At the PBEsol level, orthorhombic CaLaIrZn in Amm2, no. 38 shows an electronic DOS in a window of about ±0.2 eV centered on the Fermi energy of 0.704 states/eV per atom, a ⟨vF⟩ of 3.459 10⁵ m/s, a polycrystalline shear modulus in the Voigt-Reuss-Hill approximation of 26.51 GPa, a Young's modulus E in the Hill approximation of 69.72 GPa, a Drude ħω_p (rms average over x, y and z) of 3.417 eV and a direction-averaged resistivity scaling figure of merit (ρ0λ) of 18.09 10⁻¹⁶ Ω m². At the r2SCAN+SOC level, CaNb2Pt2 in I4/mmm shows an electronic DOS in a window of about ±0.2 eV centered on the Fermi energy of 0.855 states/eV per atom.